Simulation summary

Compound  Case  Theory  Remark  d_min(Si–N) [Å]  max. Si-N bond distance [Å]  Bond length between surface Si and adsorbate Cl [Å]
bare (0001) face of beta-Si3N4  surface Si atom (bonded to 3 N, and to Cl of the adsorbate; 0.2 Å below the adsorbate-free surface's top heavy atom) beside reacted SiCl4 (split into Cl3Si (on N and Si) and Cl (on Si)), adsorbate coverage of 0.67 per nm²  r2SCAN+rVV10  the surface is metastable, as it has a lower form; other products may be lower  1.72  1.77  2.02